Q: What does r²SCAN+rVV10 give for CsHgAl2I8 (P-3)?
A: The distance to the next valence band of its spin is 1.31 eV.

Q: What does r²SCAN+U+rVV10 give for Cr3SeI7 (P3m1)?
A: The net moment is 0.82 μB/atom.